Simulation summary

| Crystal | System | Functional | Remark | Result |
|---|---|---|---|---|
| N on O's site near the interface of amorphous SiO2 on amorphous InGaZnO4 | 1.1 Å into the amorphous InGaZnO4 from interface 2 | HISS | one site in one model; a metastable level in HSE06; includes a wider rearrangement of the stack; the same calculation in HSE06 missed its lab check | thermodynamic charge-state transition energy (+2/+1) measured from the valence band top of amorphous InGaZnO4 2.01 eV; thermodynamic charge-state transition energy (+1/0) measured from the valence band top of amorphous InGaZnO4 1.61 eV |
| Mg on Ga's site with added H near the interface of amorphous HfO2 on amorphous InGaZnO4 | 3.1 Å into the amorphous InGaZnO4 from interface 1 | r2SCAN | one site in one model; one charge is only metastable; the glass itself may hold the carrier; the same calculation in HSE06 missed its lab check | thermodynamic charge-state transition energy (+1/0) measured from the valence band top of amorphous InGaZnO4 -0.45 eV |